Calculated properties

Compound & Case & Functional & Remark & Isotropic ⁹¹Zr hyperfine coupling a [MHz] \\
\hline
monoclinic zirconium(IV) oxide & $\mathrm{La_{Zr}}$ defect, charge +2, spin 3/2, about C1 symmetry, nucleus: Zr with 7 O at 2.03 to 2.33 Å, 9.43 Å from the atom with the most spin & HSE & a lower, rearranged state exists; the isotropic part is numerically unsure by about 3 MHz; the isotropic part lacks core polarization & -2.81 \\